According to DFT-r2SCAN, a Ga atom (bonded to 4 O; 2.72 Å from the defect) at interstitial H (charge -1; as H on metal; nearest metals In at 1.7 Å, Ga at 2.7 Å, Zn at 3.0 Å, Zn at 3.3 Å and Ga at 3.5 Å) in low-density amorphous InGaZnO4 (5.24 g/cm³) (remark: not checked against measurements; a learned potential made the glass; usually not the lowest form at this charge; without the cell's charged background, about 0.2 eV higher per unit of positive charge; with the core hole its sign may differ) has an initial-state Ga 1s binding-energy shift (relative to its element's mean in the defect-free film) of -0.09 eV and an initial-state Ga 1s binding-energy shift (relative to the same atom without the defect) of 0.05 eV.